Task: estimate the PBEsol result for ScInAl2O6 (Cm) (remark: doubtful).
Answer: harmonic average of the effective mass of holes over crystal directions 3.468 m_0

Task: estimate the LDA result for the (11-20) surface of PtCuAl3 (P3m1) (4.2 Å film).
Answer: average DOS within approximately ±0.2 eV of the Fermi level 0.449 states/eV per atom

In experiments on Au (native gold, Fm-3m), the density is 19.3 g/cm³.
Q: What does PBEsol give for Au (Im-3m)?
A: The cell parameter a is 3.240 Å, the ρ_calc is 19.23 g/cm3, the average nearest-neighbour interatomic distance is 2.806 Å and the shortest interatomic distance is 2.806 Å.

Q: What does PBEsol give for sulvanite-type Cu3TaSe4?
A: The ε∞ (isotropic average) is 7.520, the long-wavelength refractive index n∞ averaged over polarisation directions is 2.742 and the birefringence (ne − no) is 0.000.

Task: estimate the r²SCAN result for TiP-type ZrAs (11-20) (film 3.8 angstroms in thickness).
Answer: average DOS within approximately ±0.2 eV of the Fermi level 0.483 states/eV per atom

Task: estimate the PET-MAD-S 1.6 (machine-learned potential) result for the neutral Mo(Nb) defect in NbMoCN (P3m1) (36 atoms per supercell, pure elements as reference).
Answer: E_form 1.43 eV

Task: estimate the PBEsol result for ZnScGaO4 (Imma) (remark: doubtful: it includes the strain energy of another functional's geometry).
Answer: ΔE_mix vs. Fd-3m ZnGa2O4 and Fd-3m ZnSc2O4 33.88 meV per atom

Q: What does MACE-MPA-0 (machine-learned potential) give for CuSn4 (Ccce)?
A: The B0 is 49 GPa.